## a-InGaZnO4 (cooling rate 3 K/ps), Ga atom (bonded to 4 O; 2.80 Å from the defect) at an O vacancy (charge 0; the missing O was bonded to 3 Ga; nearest metals Ga at 1.7 Å, Ga at 1.9 Å, Ga at 2.4 Å, Ga at 2.8 Å and Zn at 3.3 Å)
LAK on r²SCAN geometries results
remark: such values missed their lab check; a learned potential made the glass
quadrupole coupling C_Q of ⁷¹Ga: 14.9 MHz